First-principles data

When the Se interstitial defect inside an unsupported 2H-WSe2 monolayer with 2% in-plane biaxial compressive strain is calculated with HSE06 (remark: the same atoms are lower as another defect; not checked against measurements), the binding energy of the free neutral atom to the sheet (positive if bound) is -5.27 eV.